formula & space group & system & functional & remark & result \\
\hline
K3Ni4Co2Te6 & Immm & double counting: fixed, kelvin: 600 & PBEsol+DMFT at 600 K with a fixed double counting & - & magnetic-ion character at the poorer band edge in DMFT, set to 0 if gapless or if a wide band determines the gap 0.0 % \\
Rb2RuO4 & Pnma & - & DFT (r2SCAN) & - & current spin polarization P (maximized over direction) 0.0 %; maximum altermagnetic spin splitting 0.00 eV; mean altermagnetic band splitting 0.000 eV; energy gain of the most stable altermagnetic configuration over the lowest non-altermagnetic one -1.9 meV per magnetic atom \\
Pr$_3$Nb$_2$N$_6$ & I4/mmm, tetragonal & - & DFT (r2SCAN) & 4f moments left out & net magnetic moment μ 0.0 μ_B/atom \\
Sc$_4$RhPt$_6$Ga$_6$ & Im$\bar{3}$m, cubic & - & DFT (r2SCAN) & - & volume per atom 16 Å^3/atom \\
BaCl2F8 & I422 & - & DFT (r2SCAN) & - & volume per atom 18 Å^3/atom \\
KCrSnS$_4$ & Pm, monoclinic & - & DFT (r2SCAN) & - & formation energy from the elements -1.0 eV per atom \\
Cs$_2$Hf$_4$O$_9$ & C2/m, monoclinic & compare: mixture & PBEsol against the same mixture & - & energy above the competing phase assemblage at the GGA-PBEsol level 43 meV atom⁻¹ \\
VCl$_3$ & R$\bar{3}$c, rhombohedral & - & r2SCAN+rVV10 & - & net magnetic moment μ 0.5 μ_B/atom \\
LuInN2 & Pmc21 & - & HSEsol & - & calculated E$_g$^dir 2.57 eV; ρ 8.41 g/cm³; decomposition energy ΔE$_d$ (compound minus competing phases) 144 meV atom⁻¹ \\
VOF & P213 & - & DFT (PBE) & - & volume per atom 10 Å^3/atom \\
CaVO3 & P4mm & - & r2SCAN+U+rVV10 & - & net magnetic moment μ 0.0 μ_B/atom \\
AlCrF$_5$ & C2/m, monoclinic & - & r2SCAN+U & - & net magnetic moment μ 0.6 μ_B/atom \\
ScZrPd$_2$ & Fm$\bar{3}$m, cubic & - & DFT (r2SCAN) & - & modulus of elasticity in shear 29 GPa; Young's modulus 81 GPa \\
CoTl$_8$O & P4/nmm, tetragonal & - & DFT (r2SCAN) & - & formation energy from the elements -0.1 eV per atom \\
Ca$_2$Au$_2$ZnAs & Pmc2$_1$, orthorhombic & nonmagnetic calculation & DFT (r2SCAN) & - & ρ 8.04 g/cm³; cohesion energy 3.39 eV per atom; density of states at the Fermi energy 0.203 per eV per atom \\
CeRuGa & C2/m & - & DFT (r2SCAN) & - & calculated band gap E$_g$ 0.0 eV \\